Simulation summary

When Ag2HBr4 in P-1 is calculated with r²SCAN+rVV10, the enthalpy of formation is -0.31 eV atom⁻¹.
When Ta3Rh4Pd in Pmma is calculated with r2SCAN, the enthalpy of formation is -0.50 eV atom⁻¹.
When VNpRbO6 in C2, #5 is calculated with r2SCAN, the theoretical smallest valence-to-conduction band separation at the same k-point is 1.23 eV and the theoretical band-gap energy (incl. SOC) is 0.97 eV.
We ran r2SCAN on CrFeRh4Ga2 in P4/mmm and found that its magnetization M is 1.00 μ_B/atom.
When PuRb3Sb2Te6 in C2/m, #12 is calculated with r²SCAN+rVV10 shifted to the HSE06 gap, the n(589 nm, E ⊥ ab) is 2.93, the real part of the refractive index for E ∥ b at 589 nm is 3.54 and the RI at 589 nm (along a) is 3.63.
We ran r²SCAN+rVV10 on CaTlSeBr in R3m, #160 and found that its m*_DOS (electrons) is 2.6 m0, its effective density of states at the conduction band edge at 300 K is 1.1e+20 cm⁻³, its CB1–CB2 separation is 0.86 eV, its mh is 0.63 m0, its hole DOS effective mass is 0.72 m0 and its effective density of states in the valence band at 300 K is 1.5e+19 cm⁻³.
We ran r2SCAN on AuNi2Ge4 in R-3m, #166 and found that its enthalpy of formation is -0.12 eV atom⁻¹.
We ran HSE06 on Ru3Al2Si3 in P-1 and found that its theoretical E_gap is 0.60 eV.
We ran r²SCAN+rVV10 on C12H10Ho2O16 in P-1, #2 and found that its second-order elastic constant C11 is 58.3 GPa, its second-order elastic constant C12 is 46.2 GPa, its second-order elastic constant C13 is 35.3 GPa, its second-order elastic constant C22 is 104 GPa, its second-order elastic constant C23 is 60.8 GPa and its second-order elastic constant C33 is 122 GPa.
We ran r2SCAN on Zn3AuCo2 in Cmmm, #65 and found that its plasma energy is 5.81 eV, its rms band velocity at the Fermi level is 8.69 ×10⁵ m/s, its figure of merit ρ0λ is 14.4 ×10⁻¹⁶ Ω m², its min. plasma freq. is 5.54 eV, its maximum plasma energy ħω_p is 6.14 eV and its ρλ along the most favorable axis is 14.0 ×10⁻¹⁶ Ω m².
When Bi2AlY6 in P-62m, #189 is calculated with r²SCAN+rVV10, the density of states at the Fermi level with spin-orbit coupling is 0.71 per eV per atom.
When Sn2BiCsBr8 in P-1, #2 is calculated with r²SCAN+rVV10, the shortest Sn–Br bond length is 2.68 Å, the shortest Bi–Br bond length is 2.85 Å and the shortest Cs–Br bond length is 3.51 Å.
We ran r2SCAN on SnGa6In8 in R-3, #148 and found that its closest Ga–Ga contact distance is 2.80 Å, its shortest In–Ga bond length is 2.87 Å, its shortest In–Sn bond length is 3.09 Å and its closest In–In contact distance is 3.12 Å.
We ran r2SCAN on Ca2Pd6SiB in R-3m and found that its unscreened Drude plasma energy is 3.78 eV, its smallest eigenvalue of the unscreened plasma frequency tensor is 3.19 eV, its lowest bulk plasmon energy is 8.10 eV, its solar absorptance αs (opaque) is 42 %, its visible light transmittance of a 10 nm film is 27 % and its bandwidth of hyperbolic dispersion is 0.00 eV.
We ran r2SCAN on ZnRh5Mn4 in P4/mmm, #123 and found that its mean atomic volume is 13.7 Å³/atom.
When monoclinic ErO2H is calculated with r2SCAN, the hole effective mass along the a axis is 0.84 m0, the m*h,b is 1.4 m0 and the hole effective mass mh* normal to the (001) plane is 19 m0.
When ZnPSeS2 in C2/m is calculated with r²SCAN+rVV10 shifted to the HSE06 gap, the n(589 nm, E ⊥ ab) is 2.41, the real part of the refractive index for E ∥ b at 589 nm is 2.85 and the RI at 589 nm (along a) is 2.88.
We ran r2SCAN on Tl3La5 in I4/mcm, #140 and found that its plasma energy is 1.82 eV, its rms band velocity at the Fermi level is 2.43 ×10⁵ m/s, its figure of merit ρ0λ is 41.3 ×10⁻¹⁶ Ω m², its min. plasma freq. is 1.43 eV, its maximum plasma energy ħω_p is 2.43 eV and its ρλ along the most favorable axis is 27.9 ×10⁻¹⁶ Ω m².
When ScZnCaNaSi4O12 in C2, #5 is calculated with r2SCAN, the electron effective mass m* is 0.47 m0.
When Ni8BP2 in C2/m, #12 is calculated with r2SCAN, the enthalpy of formation is -0.34 eV atom⁻¹.
When Pd4Mg4Y3 in Immm, #71 is calculated with r2SCAN, the electronic density of states at the Fermi level N(EF) is 0.52 per eV per atom.
When Y3PS2 in Immm is calculated with r2SCAN, the mean atomic volume is 21.7 Å³/atom.
When W3Te4Se2 in P-6m2 is calculated with r²SCAN+rVV10 shifted to the HSE06 gap, the ordinary refractive index at 589 nm is 4.71 and the refractive index nc at 589 nm is 3.54.
We ran r²SCAN+rVV10 on Mn2NiSe3 in P2_1/m, #11 and found that its shear modulus of elasticity is 25.5 GPa, its elastic modulus (E) is 63.3 GPa, its ν is 0.24, its density ρ is 5.81 g/cm³, its inverse volume compressibility is 38.9 GPa and its universal anisotropy index A^U is 0.65.